First-principles data

crystal & space group & system & functional & remark & result \\
\hline
amorphous Ga-Zn-O with Ga:Zn = 1:1 & - & O atom (bonded to 2 Ga and 1 Zn; 2.53 Å from the defect) at an O vacancy holding two H (charge 0; as two H on metals; the missing O was bonded to 2 Ga and 1 Zn; nearest metals Ga at 1.8 Å, Ga at 1.9 Å, Zn at 2.4 Å, Zn at 2.6 Å and Ga at 3.4 Å) & DFT-r2SCAN & not checked against measurements; a learned potential made the glass; includes a lasting rearrangement of the glass; with the core hole its sign may differ & initial-state O 1s core-level binding energy shift relative to the O average in the defect-free film 0.04 eV; initial-state ΔBE(O 1s) vs. the same atom without the defect -0.03 eV \\
As on Se's site in free-standing monolayer 1T-HfSe2 & - & - & DFT-HSE06 & depends on the cell's size; such values missed their lab check & (2+/+) level relative to the valence band maximum -0.31 eV; (2+/+) level's depth below the conduction band minimum 1.67 eV; position of the +2/+1 defect transition level relative to E$_{vac}$ -6.44 eV \\
amorphous In-Ga-O with In:Ga = 3:1 & - & O atom (bonded to 3 In and 1 Ga; 3.71 Å from the defect) at interstitial H (charge +1; as a hydroxyl; nearest metals In at 2.6 Å, Ga at 2.6 Å, Ga at 2.7 Å, In at 2.9 Å and In at 2.9 Å) & LAK on r2SCAN geometries & such values missed their lab check; a learned potential made the glass & NQCC C_Q for ¹⁷O -2.64 MHz \\
α-cristobalite SiO$_{2}$ (101) with silanol number α$_{OH}$ = 4.9 nm⁻² (single silanols) & - & reacted Sr(C5Me5)2 (split into C10H15Sr (on O) and C10H16 (with H from the slab, with no bond to the surface)), surface coverage 0.61 nm⁻² & r2SCAN on r2SCAN+rVV10 geometries & other products may be lower & vacuum-level shift upon adsorption (vs. the adsorbate-free surface) -0.25 eV \\
H$_{3}$PO$_{4}$/H$_{3}$O⁺-driven Si-O bond-breaking step of Si(OH)$_{2}$-O within the strained SiO$_{2}$ model ring Si(OH)$_{2}$O(SiH$_{2}$O), in water & - & with 3 extra water molecules treated explicitly, 1 mol L⁻¹ preassembled etchant, via an associative pathway & r2SCAN-D4/SMD//B3LYP-D4 & this method missed its lab check; the change with temperature is unreliable & per-bond log10 TST rate (rate in s⁻¹) for 1 M preassociated etchant at T = 80 °C 6.5; per-bond log10 TST rate (rate in s⁻¹) for 1 M preassociated etchant at T = 160 °C 5.7 \\
baddeleyite-type HfO$_{2}$ & - & Si–W complex (Si$_{\mathrm{Hf}}$–W$_{\mathrm{Hf}}$), total spin moment of 1 μB in the -1 charge state and 2 μB in the -2 charge state, with a metastable structure in the -2 charge state & DD-r2SCAN & may be a broken-symmetry spin state; such values missed their lab check & Franck–Condon shift d$_{FC}$ in charge state -1, from the geometry of charge state -2 1.26 eV; Huang–Rhys factor S for relaxation in charge state -1 from the geometry of charge state -2 23; effective phonon energy at charge -1, -1/-2 configuration coordinate 49 meV; Franck–Condon shift d$_{FC}$ in charge state -2, from the geometry of charge state -1 1.06 eV; Huang–Rhys factor S for relaxation in charge state -2 from the geometry of charge state -1 21; effective phonon energy at charge -2, -1/-2 configuration coordinate 44 meV \\
amorphous In-Ga-O with In:Ga = 1:1 & - & O atom (bonded to 2 In and 2 Ga; to 1 In and 2 Ga without the defect; 3.91 Å from the defect) at an O vacancy holding one H (charge -1; as H on metal; the missing O was bonded to 1 In and 2 Ga; nearest metals Ga at 2.0 Å, Ga at 2.2 Å, In at 2.3 Å, In at 2.8 Å and In at 3.5 Å) & DFT-r2SCAN & not checked against measurements; a learned potential made the glass; metals trap two of the electrons, and in HSE06 such forms are almost never as stable as charge +1; includes a lasting rearrangement of the glass; without the cell's charged background, about 0.2 eV higher per unit of positive charge; with the core hole its sign may differ & initial-state O 1s core-level binding energy shift relative to the O average in the defect-free film -0.20 eV; initial-state ΔBE(O 1s) vs. the same atom without the defect -0.25 eV \\
reaction [TaO(OH)$_{3}$(H$_{2}$O)$_{2}$] + C$_{6}$H$_{9}$N$_{3}$O$_{2}$ ⇌ [TaO(C$_{6}$H$_{8}$N$_{3}$O$_{2}$)(OH)$_{2}$] + 3 H$_{2}$O in aqueous solution & - & ligand, in any protonation state: L-histidinate & r2SCAN-D4/SMD//B3LYP-D4 with 12 explicit outer waters & not checked against measurements, and ωB97M-V/SMD's mean absolute error on binding constants is 2.5 log units & log10 equilibrium constant (25 °C) -1.0 \\
AuAl2 & Fm-3m & free-standing 2.97 nm thick (110) film, 14 atomic layers & RPBE on rescaled r2SCAN geometries & this method missed its lab check on elements' work functions & Φ 4.42 eV \\
CoSi2 & Fm-3m & cleavage through a sheet of interstitial B in the (111) plane, fluorite-type structure, 2.05 B per nm² or 1 per 4 primitive cells of the plane, neutral cell, cut between atomic planes 1.53 Å apart, with Si outermost on both sides, with B on the relaxed surface after cleaving & DFT-r2SCAN & - & B Bader charge -0.95 e; d$_{min}$(B-Si) 1.954 Å; height h_B above the highest host surface atom 0.20 Å \\
[Cr(NH$_{2}$OH)(H$_{2}$O)$_{5}$]³⁺(aq) + NH$_{2}$OH(aq) ⇌ [Cr(NH$_{2}$OH)$_{2}$(H$_{2}$O)$_{4}$]³⁺(aq) + H$_{2}$O & - & ligand, in any protonation state: hydroxylamine & r2SCAN-D4/SMD//B3LYP-D4 with 12 explicit outer waters & the same calculation in ωB97M-V/SMD missed its lab check; the method's mean absolute error on like measurements is 2.9 log units & log stability constant (log₁₀ K) at 25 °C 5.4 \\
amorphous In-Zn-O with In:Zn = 1:2 & - & O atom (bonded to 1 In and 3 Zn; 3.04 Å from the defect) at an O vacancy (charge 0; the missing O was bonded to 2 In and 2 Zn; nearest metals In at 1.8 Å, Zn at 1.8 Å, Zn at 2.5 Å, In at 2.7 Å and Zn at 3.1 Å) & DFT-r2SCAN & not checked against measurements; a learned potential made the glass; with the core hole its sign may differ & initial-state O 1s core-level binding energy shift relative to the O average in the defect-free film 0.16 eV; initial-state ΔBE(O 1s) vs. the same atom without the defect 0.18 eV \\
otherwise H-covered Si(110) & - & band of the Si-H stretch of SiH bonded to three Si (one mode per cell) beside the reacting site before the step H2O(g) → OH* + H* (at two bonded surface atoms (bare Si and bare Si)), 1.3 nm² cell & DFT-PBEsol & not checked against measurements & IR intensity per cell from the dynamic dipole normal to the surface 7.9 km/mol \\
gallium nitride GaN & - & F–Mn complex (F$_{\mathrm{N}}$–Mn$_{\mathrm{Ga}}$), total magnetization (μB): 4 for q = +2, 5 for q = +1 & DFT-r2SCAN & - & offset ΔQ of the potential energy curve minima for charge states +2 and +1 1.68 amu^½ Å; largest atom displacement on changing charge state, +2/+1 0.16 Å \\
protonolysis reaction Co(CH$_{2}$CHCH$_{2}$)(CO)$_{3}$(g) + HI(g) → CoI(CO)$_{3}$(g) + CH$_{3}$CHCH$_{2}$(g) & - & - & r2SCAN-D4//ωB97X-D3(BJ) & the same calculation in ωB97M-V missed its lab check on transition metals' reaction enthalpies & ΔH$_{rxn}$ at 298 K -31.7 kJ/mol \\
gaseous Mo(iPr-guan)(NtBu)2Cl & - & from the crystal with space group C2/c, 4 formula units per primitive cell, hypothetical packing copied from the W analogue & rev-vdW-DF2 & - & magnitude of the molecular dipole 5.35 D; average Mo-Cl bond distance 2.384 Å; average Mo-N bond distance 1.965 Å \\
Si$_{0.5}$Ge$_{0.5}$ biaxially strained to match the underlying Si(001) substrate & - & Si atom (bonded to 4 Si at 2.34 to 2.43 Å; 2.3 Å from the defect's centre; 2.0 Å into the Si from the interface) at a Si vacancy (charge -1; spin moment 1 μB; 3.4 Å into the Si from the interface) in a stack & PBEsol ΔSCF on HSE06 geometries & atoms' shifts narrowly missed their lab check; one small model of the interface; atoms move off their sites; the frozen core made Si's shifts 12% too large in test molecules; includes this model's interface dipole & ΔE$_{init}$(Si 2p) relative to the mean binding energy inside defect-free Si$_{0.5}$Ge$_{0.5}$ -0.31 eV; Si 2p core-level shift due to final-state screening, measured from the interior average of the Si$_{0.5}$Ge$_{0.5}$ with the defect absent -0.04 eV \\
near-interfacial V_O center in the Al$_{2}$O$_{3}$ (amorphous)/β-Ga$_{2}$O$_{3}$($\bar{2}$01) stack & - & 3.4 Å into the amorphous Al2O3 from interface 1, at a site bonded to 3 Al, Fermi level at the VBM of β-Ga2O3, against O2 molecules & HISS & one site in one model; a lower structure may be missing; not checked against measurements & defect formation energy E$_{f}$ for q = +2 -3.48 eV \\
Ga$_{2}$O$_{3}$ (amorphous) & - & O atom (bonded to 3 Ga; 3.81 Å from the defect) at interstitial H (charge +1; as a hydroxyl; nearest metals Ga at 2.4 Å, Ga at 2.4 Å, Ga at 2.5 Å, Ga at 2.5 Å and Ga at 2.6 Å) & LAK on r2SCAN geometries & such values missed their lab check; a learned potential made the glass & NQCC C_Q for ¹⁷O 5.47 MHz \\
monoclinic ZrO$_{2}$ & P2$_{1}$/c & Cr-for-Zr substitution (Cr$_{\mathrm{Zr}}$), charge 0, spin 1, about C1 symmetry, nucleus: Cr with 6 O at 1.79 to 2.33 Å, part of the defect and with the most spin & r2SCAN on HSE06 geometries & not checked against measurements & ⁵³Cr quadrupole coupling constant 17.2 MHz \\
gas-phase ligand-exchange reaction GeCl$_{3}$CH$_{2}$CH$_{3}$ + Zn(C$_{2}$H$_{5}$)$_{2}$ → GeCl$_{2}$(CH$_{2}$CH$_{3}$)$_{2}$ + Zn(C$_{2}$H$_{5}$)Cl & - & - & ωB97M-V//ωB97X-D3(BJ) & - & Eckart tunneling correction factor for the highest transition state at 100 °C 1; Eckart tunneling correction factor for the highest transition state at 200 °C 1; Eckart tunneling correction factor for the highest transition state at 300 °C 1; Eckart tunneling correction factor for the highest transition state at 400 °C 1 \\
amorphous mixed oxide of indium, gallium and zinc in the atomic proportions 3:1:1 & - & O atom (neighbours Ga at 1.83 Å (which has 4 O), Zn at 1.95 Å (4 O), In at 2.08 Å (5 O)), defect-free, melt-quenched sample 8, broadened by 1 eV, energy scale aligned to the experimental peak of ZnO & r2SCAN with half a core hole & such values missed their lab check; a learned potential made the glass & rising-edge energy at 0.25 Mb in the O K-edge absorption spectrum 532.06 eV; centre of gravity of the oxygen K-edge X-ray absorption spectrum over 528–548 eV 538.94 eV; location of the 1st of 2 maxima in the O K-edge absorption cross-section 535.5 eV; energy of the 2nd of 2 maxima in the oxygen K-edge X-ray absorption spectrum 540.5 eV \\
the gas-phase abstraction Ir(acac)(cod) + CH3 → Ir(CH3C(O)CHC(CH2)O)(cod) + CH4 & - & acac: acetylacetonate, cod: 1,5-cyclooctadiene & ωB97M-V//ωB97X-D3(BJ) & this method missed its lab check on transition metals' reaction enthalpies & ΔH$_{rxn}$ at 298 K -44.1 kJ/mol; Gibbs free energy of the products relative to the reactants at 100 °C and 1 bar -41.6 kJ/mol; Gibbs free energy of the products relative to the reactants at 200 °C and 1 bar -41.1 kJ/mol; Gibbs free energy of the products relative to the reactants at 300 °C and 1 bar -40.6 kJ/mol; Gibbs free energy of the products relative to the reactants at 400 °C and 1 bar -40.0 kJ/mol \\
Ti & P6$_{3}$/mmc & unsupported (0001) film with a thickness of 3.01 nm, made, 13 atomic layers thick, [11$\bar{2}$0] transport direction, T = 300 K & DFT-r2SCAN & not checked against measurements; magnetic here, unlike the bulk, perhaps spuriously; functionals differ widely on its moments & ballistic Landauer conductance per unit width at μ − E$_{F}$ = -0.2 eV 19.9 G₀/nm; ballistic Landauer conductance per unit width at μ − E$_{F}$ = -0.1 eV 20.6 G₀/nm; ballistic Landauer conductance per unit width at μ − E$_{F}$ = +0.1 eV 26.4 G₀/nm; ballistic Landauer conductance per unit width at μ − E$_{F}$ = +0.2 eV 34.1 G₀/nm \\